Calculated properties

r²SCAN+rVV10 predicts that wurtzite AlN co-doped with Mg (8.33% of cation sites) and Ti (8.33% of cation sites) ((0001) film at +2% biaxial strain, one quasi-random Al40Mg4Ti4N48 cell) has a volume per cation site of 21.86 Å³, a c/a ratio of 1.526, a mean internal parameter u of 0.3922 and a mean in-plane stress (positive if tensile) of 7.8 GPa.

r²SCAN+rVV10 gives wurtzite Al₀.₆₇Sc₀.₃₃N co-doped with Mg (8.33% of cation sites) and Ti (8.33% of cation sites) (stress-free, one quasi-random Al24Sc16Ti4Mg4N48 cell) a volume per cation site of 23.55 Å³, a c/a ratio of 1.481 and a mean internal parameter u of 0.4055.

r²SCAN+rVV10 gives charge-compensated wurtzite Al₀.₈₃Sc₀.₁₇N with 4.17% of the cation sites and 4.17% of the N sites vacant (stress-free, one quasi-random Al38Sc8N46 cell, uniform polarization reversal through the layered hexagonal structure) a volume per cation site (at the transition state) of 20.91 Å³, a c/a ratio (at the transition state) of 1.303 and a calculated band gap (at the transition state) of 1.46 eV.

r²SCAN+rVV10 gives polar orthorhombic (Pca21) ZrO₂ with Sr on 3.12% of the cation sites and compensating vacancies on 1.56% of the O sites ((001) film at +2% biaxial strain, one quasi-random Zr31SrO63 cell, uniform polarization reversal with the polar and spacer layers swapping roles) a volume per cation site (at the transition state) of 35.33 Å³ and a calculated band gap (at the transition state) of 3.95 eV.